First-principles data

At the r2SCAN on HSE06 geometries level, Tc substituting for In (Tc_{In}) in c-indium sesquioxide (charge +3, spin 1/2, on the In site with 6 O at a mean 2.19 Å, about C2 symmetry, nucleus: In with 6 O at 2.10 to 2.34 Å, 3.4 Å from the atom with the most spin, mean of 2 alike) shows a quadrupolar coupling constant CQ of ¹¹⁵In of 139 MHz and a net spin within the atom's Voronoi cell of 0.009 electrons.